| Crystal | Space group | experimental value | Method | Result |
|---|---|---|---|---|
| Mg$_4$TeSe$_2$S | P-4m2 | - | r2SCAN | calculated density 3.19 g/cm³; ΔE vs. competing phases 33 meV atom⁻¹; cohesive energy of the solid 3.53 eV atom⁻¹ |
| rubidium sodium tantalum oxide RbNaTa$_2$O$_6$ | Amm2 | - | r²SCAN+rVV10 | calculated density 7.45 g/cm³; ΔE vs. competing phases 16 meV atom⁻¹; cohesive energy of the solid 6.45 eV atom⁻¹ |
| magnesium zinc sulfide MgZn$_3$S$_4$ | P-43m | - | r²SCAN+rVV10 | calculated density 3.60 g/cm³; ΔE vs. competing phases 26 meV atom⁻¹; cohesive energy of the solid 3.51 eV atom⁻¹ |
| scandium telluride ScTe$_5$ | Cmcm | - | vdW-DF-cx | calculated density 5.87 g/cm³; ΔE vs. competing phases 48 meV atom⁻¹; Fermi-level density of states 0.28 per eV per atom |
| gallium selenide Ga$_2$Se | P-3m1 | Ga2Se (phase not stated): density = 5.02 g/cm³ | r²SCAN+rVV10 | calculated density 5.94 g/cm³; ΔE vs. competing phases 212 meV atom⁻¹; cohesive energy of the solid 3.16 eV atom⁻¹; Fermi-level density of states 0.28 per eV per atom |
| holmium aluminum oxide HoAlO$_3$ | Pnma | - | r2SCAN | calculated density 7.92 g/cm³; ΔE vs. competing phases -6 meV atom⁻¹ |
| cobalt titanium germanide Co$_2$TiGe | F-43m | - | r2SCAN | calculated density 7.64 g/cm³; ΔE vs. competing phases 321 meV atom⁻¹; cohesive energy of the solid 4.67 eV atom⁻¹; Fermi-level density of states 0.40 per eV per atom |
| CaZn2P2 | P-3m1 | - | r²SCAN+rVV10 | calculated density 4.12 g/cm³; ΔE vs. competing phases -105 meV atom⁻¹; cohesive energy of the solid 3.38 eV atom⁻¹ |